Simulation summary

r²SCAN predicts that Cu2HgPbS3Se (space group P1) (P1 atomic arrangement with 50% mixed pairs) has a formation enthalpy of -0.3 eV/atom.
In the lab, Cu2GeTe3 (phase not stated) shows a formation enthalpy of -92 kJ/mol (298 K, EMF). PBEsol predicts that copper germanium telluride (space group Imm2) has a formation enthalpy of -0.1 eV/atom.
r²SCAN predicts that PtCo2Cu2Al5 (space group C2/m) has a formation enthalpy of -0.5 eV/atom.
HSE06 predicts that Gd2Fe2O3Se2 (space group I4/mmm) (remark: doubtful: it includes the strain energy of another functional's geometry) has a formation enthalpy of -2.2 eV/atom.
r2SCAN+D3(BJ)-ATM predicts that Ta3HfO8 (space group I4/mmm) (remark: doubtful: it includes the strain energy of another functional's geometry) has a formation enthalpy of -2.8 eV/atom.
Experimentally, AgTlTe2 (phase not stated) has a formation enthalpy of -62.1 kJ/mol (298 K, EMF). r²SCAN gives chalcopyrite AgTlTe2 a formation enthalpy of -0.2 eV/atom.
HSE06 gives CsRbLi2Cd2Te4 (space group C222) a formation enthalpy of -1.0 eV/atom.
MACE-MPA-0 (machine-learned potential) predicts that Ba2CaB6O12 (space group R-3) has a formation enthalpy of -2.9 eV/atom.
r2SCAN+rVV10 predicts that Lu2C2N4O (space group C2/c) (remark: doubtful: it includes the strain energy of another functional's geometry) has a formation enthalpy of -1.5 eV/atom.
PBEsol gives V2NbIr3 (space group P4/mmm) a formation enthalpy of -0.5 eV/atom.
r2SCAN+D3(BJ)-ATM predicts that AgBiS (space group P1) has a formation enthalpy of -0.1 eV/atom.
PET-OMat-S (machine-learned potential) gives K2PdCd2Cl8 (space group C2/m) a formation enthalpy of -1.4 eV/atom.